At the rev-vdW-DF2 level, the reaction MoCpN* → MoN* + (Cp)* on Mo(111) (remark: DFT didn't follow the whole path) shows a Mo-C distance in the transition state (breaking bond) of 2.29 Å, a magnitude of the transition state's imaginary frequency (rigid slab) of 81 cm-1, a net Bader charge on the adsorbate in the transition state of -1.22 e and a zero-point correction to the forward barrier of -0.08 eV.